When monoclinic (P21/c) HfO2 with Y on 3.12% of the cation sites and Ta on 3.12% of the cation sites (stress-free, one quasi-random Hf30YTaO64 cell) is calculated with r2SCAN+rVV10 (remark: not checked against measurements), the shortest edge of the pseudocubic cell is 5.095 Å, the middle edge of the pseudocubic cell is 5.189 Å and the longest edge of the pseudocubic cell is 5.261 Å. We ran r2SCAN+rVV10 on the Ir_n cluster (n = 6) on a clean wurtzite ZnO(10-10) slab (lowest flat-lying form) (remark: the flat form isn't level) and found that its shortest Ir-Ir distance within the cluster is 2.30 Å, its shortest distance to a surface O atom is 2.00 Å, its net Bader charge on the cluster is 0.07 e, its net Hirshfeld spin moment on the cluster is 0.1 μB and its adhesion energy against the free cluster frozen in this shape (positive if bound) is 7.98 eV. When an O atom (bonded to 2 Ga and 1 Zn at 1.87 to 2.07 Å) in amorphous InGaZnO4 of low density (5.24 g/cm³) (defect-free, quenched sample 5) is calculated with LAK on r2SCAN geometries (remark: such values missed their lab check; a learned potential made the glass), the quadrupole coupling C_Q of ¹⁷O is 4.49 MHz. When perovskite SrTiO3 with 3 Sr replaced by Ba in a supercell of 4 formula units (lowest arrangement found, (001) film at +3% biaxial strain, space group Pmm2) is calculated with r2SCAN+rVV10 (remark: not checked against measurements; for one orientation of the dopants), the mean bond length of Ba is 2.846 Å, the shortest bond of Ba is 2.753 Å, the effective coordination number of Ba is 11.7, the largest displacement of Ba from its ideal site is 0.15 Å, the mean bond length of Sr is 2.789 Å and the shortest bond of Sr is 2.623 Å. We ran rev-vdW-DF2 on the reaction MoOCl3* → MoCl3* + O* on Si-terminated tetragonal MoSi2(112) (remark: this method puts whole depositions too far uphill) and found that its reaction energy (each species adsorbed separately) is -1.11 eV. When the gas-phase RhCl3···BH3 adduct formed prior to ligand exchange to RhHCl2 and BH2Cl (singlet) is calculated with ωB97X-D3(BJ), the Rh-B distance (additional bond between the two reactants) is 2.05 Å, the Rh-B Mayer bond order (additional bond between the two reactants) is 0.72 and the total Hirshfeld charge on the first reactant's atoms is 0.01 e. When the Be_Si defect in beta-Si3N4 (space group P6_3/m, No. 176) (with the pure elements as reservoirs) is calculated with rev-vdW-DF2 with HSE06 band edges (remark: not checked against measurements), the formation energy with Fermi level in mid gap is 0.45 eV and the most stable charge with Fermi level in mid gap is -2 e. When the reaction OH(surface) + HBr(g) → Br(surface) + H2O(g) on OH-terminated β-Ga2O3(010) (5.8 terminal and 5.8 bridging groups per nm²) after exchange of 2.9 OH groups per nm² for bromine (1.37 nm² cell) is calculated with RPBE//r2SCAN+rVV10 (remark: not checked against measurements), the mean reaction energy (from zero up to this coverage) is -0.58 eV and the mean reaction energy (from 0.7 per nm² up to this coverage) is -0.57 eV. We ran LDA on r2SCAN+rVV10 geometries on an unsupported 8-cation-layer ZrO2 (100) slab cleaved from the tetragonal P42/nmc phase (indexed on a 3.6 × 3.6 × 5.2 Å cell, with 1 × (O replaced by NH) on each face per 37 Å² cell) (remark: not checked against measurements) and found that its energy of the crystal that it was cut from relative to the bulk monoclinic (P21/c) phase is 54.7 meV per cation. We ran B2GP-PLYP-D3(BJ)//ωB97X-D3(BJ) on the gas-phase dissociative electron attachment e⁻ + SeMeBr → SeBr + CH3⁻ (remark: not checked against measurements) and found that its thermochemical threshold energy at 0 K is 2.53 eV. We ran B2GP-PLYP-D3(BJ)//ωB97X-D3(BJ) on the gas-phase dissociation GaMe2(SiCl3) → GaMe2 + SiCl3 (remark: not checked against measurements) and found that its bond dissociation energy at 0 K is 3.14 eV. We ran DFT (PBEsol) on the Cl_N defect in wurtzite GaN (space group P6_3mc, No. 186) (charge +2) and found that its on-site force constant of Cl (softest direction) is 8.9 eV/Å², its on-site force constant of Cl (intermediate direction) is 8.9 eV/Å² and its on-site force constant of Cl (stiffest direction) is 9.0 eV/Å².